First-principles data

compound; symmetry; functional; result
Sr2GaAsO6; Fm-3m; HSE06; theoretical energy gap 2.00 eV
trigonal FrAg₃S₂; P-3m1, no. 164; HSEsol; net magnetic moment μ 0.00 μB/atom